DFT results

r2SCAN+rVV10 gives the reaction Y(OCH3)2* + CH3OH(g) → Y(OCH3)3* + H* (on O) at a top Y atom (originally bonded to 5 O) on Y$_2$O$_3$ (bixbyite), (111) surface, no adsorbates (1.94 nm² supercell) (remark: not checked against measurements) a ligand uptake energy (negative = exothermic) of -1.99 eV. RPBE//r2SCAN+rVV10 gives the reaction AlCl3* + TMEDA(g) → AlCl3(TMEDA)* (TMEDA = tetramethylethylenediamine) at a top Al atom (originally bonded to 3 O) on amorphous Al$_2$O$_3$ with an unpassivated surface (1.11 nm² supercell) (remark: not checked against measurements; a state may be metastable; crowded by its periodic images; one patch of a glass that a learned potential made) a ligand uptake energy (negative = exothermic) of 0.84 eV.